First-principles data

## S replacing Si at the (110) twin boundary in NiSi with the MnP structure, on a Si site at a distance of 1.9 Å from the grain boundary plane, 1 solute atom per 0.68 nm² of boundary
DFT (r2SCAN) results
remark: not checked against measurements
segregation energy from a substitutional site in bulk NiSi (negative if bound): -0.16 eV